First-principles data

HSE06 predicts that Rb3DyY2Se6 (C2/m) (remark: 4f levels left out) has a theoretical smallest valence-to-conduction band separation at the same k-point of 3.26 eV.
HSE06 predicts that Na3LiCuTeO6 (#5) has a theoretical smallest valence-to-conduction band separation at the same k-point of 3.92 eV and a theoretical band-gap energy (incl. SOC) of 3.83 eV.